* Ga2SiO5 (I4_1/amd), temperature: 300, grain: 20: Boltzmann equation in PET-MAD, on a structure that the potential relaxed and DFT didn't average κL at 300 K (MLIP, BTE) 10.84 W/(m·K), MLIP-BTE lattice thermal conductivity κL in the best-conducting direction at 300 K 13.34 W/(m·K), lowest principal lattice thermal conductivity (LTC) at 300 K from a phonon BTE calculation with a machine learning potential (MLP) 5.83 W/(m·K), ratio of maximum to minimum directional lattice thermal conductivity at 300 K from the Boltzmann transport equation with a machine learning interatomic potential 2.29, average isotopically pure lattice thermal conductivity at 300 K (BTE, machine-learning potential) 10.92 W/(m·K), avg. phonon linewidth/frequency (300 K, BTE, ML potential) 2.09 %
* SnHgCu2SeS3 (Cm), temperature: 300: Boltzmann equation in PET-MAD, on a structure that the potential relaxed and DFT didn't average κL at 300 K (MLIP, BTE) 1.58 W/(m·K), MLIP-BTE lattice thermal conductivity κL in the best-conducting direction at 300 K 1.78 W/(m·K), lowest principal lattice thermal conductivity (LTC) at 300 K from a phonon BTE calculation with a machine learning potential (MLP) 1.19 W/(m·K), ratio of maximum to minimum directional lattice thermal conductivity at 300 K from the Boltzmann transport equation with a machine learning interatomic potential 1.50, average isotopically pure lattice thermal conductivity at 300 K (BTE, machine-learning potential) 1.59 W/(m·K), avg. phonon linewidth/frequency (300 K, BTE, ML potential) 3.89 %